Calculated properties

Compound; Space group; Functional; Formation energy [eV per atom]
TiV2Ni6; Immm; DFT-r2SCAN; -0.26
half-Heusler GeIrTa; -; DFT-HSE06; -0.81
orthorhombic FeGaO6Rh2; Pmmn; r2SCAN+U; -1.43
MoBO4; I41/amd; r2SCAN+U; -2.21